HSE06 run on cubic perovskite CsGeCl3 finished: calculated lowest direct bandgap = 1.26 eV
HSE06 run on cubic Cs2TlRhF6 in Fm-3m finished: calculated lowest direct bandgap = 4.36 eV
HSE06 run on Pb3SiO5 in R3 finished: calculated lowest direct bandgap = 3.01 eV
HSE06 run on tetragonal TcClF3 in P-4c2 finished: calculated lowest direct bandgap = 3.02 eV